First-principles data

* (100)-oriented SnPb4Se2Te3 surface (I4mm), film thickness 8.9 Å: r2SCAN meta-GGA CBM depth below vacuum 3.78 eV
* MgCdZnSe3 (Imm2), (010) surface, 6.2 Å film: HISS CBM depth below vacuum 3.40 eV
* WMoS2Te2 (P2/m), sheet, 1 layer: rVV10 (remark: doubtful) CBM depth below vacuum 3.44 eV
* ZnGeN2 (R3m), (11-20) surface, 9.6 Å film: DFT-LDA CBM depth below vacuum 5.28 eV
* (100)-oriented copper germanium selenide surface (Cmc21), film thickness 11.7 Å: HSEsol CBM depth below vacuum 4.10 eV
* SnHg3S4 (I-42m), (100) surface, 12.0 Å film: HSE06 hybrid DFT CBM depth below vacuum 4.02 eV
* (010)-oriented Zn3Mg3S5Se surface (Cm), film thickness 17.7 Å: MS2 CBM depth below vacuum 3.19 eV
* MnCaCl4, 2D sheet: DFT-LDA CBM depth below vacuum 4.61 eV
* (010)-oriented GaNa4I5 surface (C2/m), film thickness 9.1 Å: HISS CBM depth below vacuum 1.93 eV
* Mg2TaN3 (Cmc21), (100) surface, 10.1 Å film: HSE06 hybrid DFT CBM depth below vacuum 1.63 eV
* PtTiSe4 (C2/m), 2D sheet, 3 layers thick: optB86b-vdW CBM depth below vacuum 4.99 eV
* (101)-oriented Cs2SCl4Br2 surface (I4/mmm), film thickness 11.9 Å: HSE03 CBM depth below vacuum 3.69 eV
* WSTe, 2D sheet: r2SCAN+rVV10 CBM depth below vacuum 3.80 eV
* mercuric iodide, 2D sheet: r2SCAN meta-GGA CBM depth below vacuum 4.39 eV
* BaZrN2, (100) film, about 10 Å thick, with Sr for the outermost Ba: GGA-PBEsol CBM depth below vacuum 1.65 eV
* YInV2O8 (I-4m2), (100) surface, 3.5 Å film: GGA-PBEsol CBM depth below vacuum 5.08 eV
* BeSiSb2 (I-42d), (110) surface, 10.2 Å film: r2SCAN meta-GGA CBM depth below vacuum 4.68 eV
* quartz (silica) (P3221), (0001) slab, film thickness 7.3 Å: DFT-LDA CBM depth below vacuum 4.61 eV; vs expt.: SiO2 (phase not stated): electron affinity = 0.9 eV
* (11-20)-oriented HCoOCl surface (P63mc), film thickness 4.9 Å: HISS CBM depth below vacuum 3.90 eV
* arsenic dioxide, substitutional Br impurity at the O site (site 1 of 3) in a sheet, substitution level 1/16: GGA-PBEsol (remark: doubtful) CBM depth below vacuum 5.92 eV
* KLiZnTe2 (I-4m2), (100) surface, 13.0 Å film: r2SCAN+D3(BJ)-ATM CBM depth below vacuum 2.66 eV
* (001)-oriented MoNaF6 surface (Fm-3m), film thickness 4.2 Å: SCAN+rVV10 CBM depth below vacuum 5.33 eV
* BiSnSbTe4 (P2/m), 2D sheet, 1 layer thick: DFT-LDA CBM depth below vacuum 4.31 eV
* (010)-oriented cobalt sulfarsenide surface (Pca21), film thickness 5.5 Å: r2SCAN+rVV10 CBM depth below vacuum 4.72 eV
* RaO (P63/mmc), (11-20) surface, 3.9 Å film: GGA-PBEsol CBM depth below vacuum 1.10 eV
* (010)-oriented Rb2Si2Se5 surface (C2/c), film thickness 8.0 Å: GGA-PBEsol CBM depth below vacuum 2.56 eV
* (100)-oriented AgSbS surface (Pnma), film thickness 6.2 Å: DFT-LDA CBM depth below vacuum 4.53 eV
* Pb2SeTe (C2/m), (010) surface, 17.8 Å film: GGA-PBEsol CBM depth below vacuum 4.10 eV
* TiSnO3, neutral Sn antisite on the Ti site in a sheet, 30 atoms per supercell: r2SCAN meta-GGA CBM depth below vacuum 3.29 eV
* (001)-oriented NbNa3Se4 surface (I-43m), film thickness 7.4 Å: r2SCAN meta-GGA CBM depth below vacuum 4.38 eV
* (10-10)-oriented silver fluoride surface (P63/mmc), film thickness 7.9 Å: HSE06 hybrid DFT CBM depth below vacuum 4.85 eV
* ZrHfS3Se (C2/m), 2D sheet, 2 layers thick: WC CBM depth below vacuum 5.31 eV